compound	symmetry	system	method	remark	result
Au4 Hf1 Mn1	P4/mmm	W-on-Hf substitution, 1 in every 4 substituted	BEEF-vdW	doubtful: it includes the strain energy of another functional's geometry	substitution energy 3.19 eV
Ba1 P2 Pd8	C2/m	neutral P vacancy, 33-atom cell, chemical potentials of the pure elements	r2SCAN+SOC	doubtful: it includes the strain energy of another functional's geometry	defect formation energy 3.00 eV
Cs2PdH4	P42/mnm	(100) surface, 15.3 Å film	BEEF-vdW	-	electron affinity 1.77 eV
NaIrS2	P-3m1	neutral Na vacancy, 36-atom cell, from the pure elements	r²SCAN	-	defect formation energy 2.17 eV